Computed values

[DFT-HSE06] La2PdCuGe2 (lanthanum palladium copper germanide) (P-6m2) (remark: doubtful: it includes the strain energy of another functional's geometry): ΔHf = -0.92 eV per atom
[DFT-PBEsol] V-Rh-Al compound V2Rh9Al (P4/mmm), neutral Rh-on-vanadium antisite defect, simulation box of 48 atoms: density of electronic states g(E) within roughly 0.4 eV on either side of the Fermi level = 0.867 states/eV per atom
[BEEF-vdW] Ti-Nb-Zn-Sn compound TiNbZnSn (Pmmm), neutral Sn monovacancy, simulation box of 32 atoms: density of electronic states g(E) within roughly 0.4 eV on either side of the Fermi level = 0.626 states/eV per atom
[DFT-PBEsol] MgO (magnesium oxide) (P63mc): ΔHf = -2.69 eV per atom [observed: MgO (periclase): formation enthalpy -143.81 kcal/mol (single crystal, 298.15 K, macrocrystal)]
[DFT-PBEsol] Sc2Zr3C4 (scandium zirconium carbide) (C2/m), Nb dopant on a Zr site (6-fold site), substituted fraction x = 1/9: density of electronic states g(E) within roughly 0.4 eV on either side of the Fermi level = 0.374 states/eV per atom
[TM] Mg2Pb2S3Se (Pm), Sb substituting for S (site 3 of 3), 1 in 12: ΔE_sub = 3.00 eV
[optB86b-vdW] MoVSe2Te2 (Pm), atomically thin sheet, 3 ML (remark: doubtful): electron work function = 5.55 eV
[DFT-r2SCAN] InGa2AlAs4 (indium gallium aluminum arsenide) (C2/m): cell parameter a = 14.31 Å, cell length b = 3.803 Å, unit-cell edge length c = 6.601 Å